amorphous InGaZnO4 with a low mass density of 4.75 g cm⁻³, In atom (neighbours O at 2.01, 2.03, 2.07 and 2.10 Å; nearest metal Ga at 3.30 Å; 4.75 Å from the defect) at an O vacancy holding one H (charge 0; as H on metal; the missing O was bonded to 2 In and 1 Ga; nearest metals Ga at 1.7 Å, In at 2.7 Å, Zn at 3.3 Å, Ga at 3.3 Å and In at 3.4 Å)
functional: r2SCAN meta-GGA
remark: a learned potential made the glass
net s spin on the atom (in its PAW sphere): 0.002 electrons
net p spin on the atom (in its PAW sphere): 0.000 electrons
net d spin on the atom (in its PAW sphere): 0.000 electrons